DFT results

- monoclinic HfO2, Cu in an interstitial position complexed with C incorporated on the O sublattice (Cu_i–C_O), charge 0, spin 1/2, on the O site with 4 Hf at a mean 2.20 Å, about C1 symmetry, nucleus: Cu with 1 C at 1.87 Å, 2 O at 1.91 to 1.98 Å and 3 Hf at 2.59 to 2.72 Å, part of the defect, 1.87 Å from the atom with the most spin: r2SCAN on HSE06 geometries (remark: not checked against measurements; the sign means little, as η is near 1) ⁶³Cu NQCC (eQV_zz/h) 46.6 MHz